First-principles data

trigonal Al4PBi2Sb in P3m1, trigonal / DFT-PBE / heat of formation -0.07 eV/atom
monoclinic SnGeSi6C8 in Cm, monoclinic / PBE+D3 (remark: doubtful: it includes the strain energy of another functional's geometry) / heat of formation 0.05 eV/atom
monoclinic SnGeSeTe in P21/m, monoclinic, 2D form, 1 layer / DFT (LDA) (remark: doubtful: it includes the strain energy of another functional's geometry) / heat of formation -0.03 eV/atom
Tl2AlInSe4 in I-42m / PET-OMat-S (machine-learned potential) / heat of formation -0.65 eV/atom
ZrSSe in P3m1, sheet, 1 layer / PET-OMAD-S+D3(BJ) (machine-learned potential) / heat of formation -1.34 eV/atom
orthorhombic InBr in Cmcm, orthorhombic / DFT-PBE / heat of formation -0.75 eV/atom [experimental value: formation enthalpy = -173.8 kJ/mol (298 K)]
monoclinic Sn3S2Se3Te in Cm, monoclinic / PBE+D3(BJ) / heat of formation -0.36 eV/atom
rhombohedral InSbTe3 in R3m, rhombohedral / PBEsol+D3(BJ) (remark: doubtful: it includes the strain energy of another functional's geometry) / heat of formation -0.16 eV/atom